DFT results

TaWCSe$_2$ (P3m1) by rev-vdW-DF2 → E$_{form}$ -0.6 eV/atom
TiW$_3$ (P4/nmm) by hybrid DFT (HSE06) → E$_{form}$ 0.0 eV/atom
Ba$_2$RuRhSi$_2$ (P$\bar{4}$m2) by PET-MAD-S 1.6 (machine-learned potential) → E$_{form}$ -0.7 eV/atom
Tl2H2I3Br (Fmm2) by DFT (PBEsol) → E$_{form}$ -0.5 eV/atom
SnGe3 (R3m) by optB86b-vdW → E$_{form}$ 0.0 eV/atom
Zr$_6$WPt (I4/mmm) by MACE-MPA-0 (machine-learned potential) → E$_{form}$ -0.2 eV/atom
ScRuNiSn (F$\bar{4}$3m) by PET-OMat-S (machine-learned potential) → E$_{form}$ -0.5 eV/atom
Ti$_2$NbIr (P4$_2$/mmc) by DFT (LDA) (remark: doubtful: it includes the strain energy of another functional's geometry) → E$_{form}$ -0.5 eV/atom
ordered CrGeS$_{0.5}$Te$_{1.5}$ (R3m) by optB88-vdW (remark: doubtful: it includes the strain energy of another functional's geometry) → E$_{form}$ -0.1 eV/atom
BaIn$_2$O$_4$ (Fd$\bar{3}$m) by MACE-MPA-0 (machine-learned potential) → E$_{form}$ -2.0 eV/atom
monoclinic BaAgBiS3 (P21/m) by DFT (LDA) (remark: doubtful: it includes the strain energy of another functional's geometry) → E$_{form}$ -1.1 eV/atom
Ga4NP2As (R3m) by r2SCAN+SOC → E$_{form}$ -0.3 eV/atom